Calculations on the band of the Al-C stretch of CH3 bonded to Al (mixed with the antisymmetric Al-O stretch of O bonded to two Al and C; one mode per cell) at the reacting site after the step O-SiMe3* + [AlMe2(OiPr)]2 → O-Al2Me3(OiPr)2* + SiMe4 (earlier: SiMe3(NMe2) binds at O-H and loses NMe2 as HNMe2) on α-cristobalite SiO2(101) with 4.9 single silanols per nm² (1.6 nm² cell) with DFT (PBEsol) (remark: the product may have lower forms) yield a mean bond length ⟨r⟩ of the stretching bonds of 1.954 Å.